Calculated properties

Pd₁₆Ni₂B₃ (space group No. 12)
functional: r2SCAN
shear elastic modulus: 45 GPa
tensile modulus: 124 GPa

Hf₃P₄ (space group No. 38)
functional: r²SCAN+rVV10
net spin moment: 0.0 μB per atom

SbSO₄F₃ (space group No. 19)
functional: HSE06
calculated minimum direct energy gap: 5.03 eV

In₂MnV (space group No. 2)
functional: r2SCAN
remark: the magnetic order is undecided
maximum local magnetic moment: 3.23 Bohr magnetons
μ0M: 0.06 T
magnitude of the spin polarisation P at the Fermi energy: 6 %